Within PBEsol+DMFT, selenium-site arsenic (As(Se)) (site 3 of 4) in trigonal ordered Hf0.75Ti0.25Se2 (space group No. 164) (1 in 24) is found to have a largest long-lived d-shell local moment in the paramagnetic state of 0.000 μB and an instantaneous d-shell moment (maximum over sites) of 1.468 μB.

The (100) surface of BaPt2Al2 (space group P4/nmm) (4.4 Å film) was studied in HSE, where its DOS near EF (about ±0.2 eV) equals 0.323 states/eV per atom.

Within r2SCAN50, monoclinic Sr2Cu2ZrSe5 (space group No. 12) is found to have a computed maximum bandgap in the neighbourhood of the Fermi energy of 2.907 eV and a computed ε(lowest unoccupied) − ε(highest occupied) of 2.907 eV.

Gallium-site titanium (Ti(Ga)) in orthorhombic ordered In0.75Ga0.25P0.75As0.25 (space group No. 38) (1 in 4) was studied in r²SCAN, where its substitution energy equals 0.1 eV.